RbTl(SH)2 [I4/m] by r²SCAN → magnitude of e²qQ/h at the S site 27.3 MHz, highest-frequency S NQR line 13.7 MHz
NaPuMoO4(SO4) [I-4] by r2SCAN+U → magnitude of e²qQ/h at the Mo site 2.95 MHz, highest-frequency Mo NQR line 0.882 MHz, principal EFG component V_zz at the S site 0.88 ×10²¹ V/m², η of the EFG at S 0.19, magnitude of e²qQ/h at the S site 1.47 MHz, highest-frequency S NQR line 0.740 MHz